DFT results

| compound | system | method | remark | ε̄_d(min) − EV of the Mn d level in the conduction band, minority spin [eV] | bottom of the minority-spin Mn d level in the conduction band above the valence band edge [eV] | upper edge of the minority-spin Mn d resonance in the conduction band relative to the VBM [eV] | occupation of the minority-spin Mn d state in the CB [%] | share on Mn of the minority-spin Mn d level in the conduction band [%] |
|---|---|---|---|---|---|---|---|---|
| heavily manganese-doped GaN (P63mc, 2.78% of the gallium replaced, 1.2×10²¹ dopant atoms/cm³) | periodic array of neutral dopants, at the undoped r2SCAN lattice, site symmetry 3m, no spin-orbit coupling | TASK on r2SCAN geometries | not checked against measurements; the valence band edge is ill-defined | 4.67 | 4.38 | 5.15 | 0.0 | 76 |
| Mn-doped β-Ga₂O₃ (C2/m, 8.33% of Ga sites substituted, 3.2×10²¹ cm⁻³) | periodic array of neutral dopants, site beside 6 O, at the undoped r2SCAN lattice, site symmetry m, no spin-orbit coupling | TASK on r2SCAN geometries | not checked against measurements; another form is close in energy, and other methods may prefer it | 5.56 | 4.98 | 6.87 | 0.0 | 83 |